DFT results

- single W adatom on the Cu_0.75Ag_0.25 top layer of Cu(100): r2SCAN+rVV10 (remark: the added element's arrangement is assumed) d_min(adatom–Cu) at the saddle point of the lowest-energy hopping path 2.38 Å, perpendicular height at the transition state for the most favourable hop, referenced to the clean surface's highest atom 1.70 Å, atoms-in-molecules (AIM) charge at the saddle point of the minimum-barrier hop 0.22 e, unsigned Hirshfeld spin moment of the adatom in the transition state for the easiest hop 4.10 Bohr magnetons